Calculations on ZrSi2C3 (Imm2) with evGW@r²SCAN yield a computed band gap of 0.85 eV. Calculations on Ta2P3 (P-6m2) with r²SCAN+SOC yield a DOS near E_F (about ±0.2 eV) of 0.600 states/eV per atom. With MACE-MPA-0 (machine-learned potential), we obtain for VTiSi (P4/nmm) (remark: doubtful: the cell is unstable against strain in DFT) a second-order elastic constant C44 of 96.22 GPa and a Poisson's ratio from the Hill-averaged bulk and shear moduli of 0.330. With PBEsol+SOC, we obtain for WVO2 (R-3m) a DOS near E_F (about ±0.2 eV) of 0.605 states/eV per atom.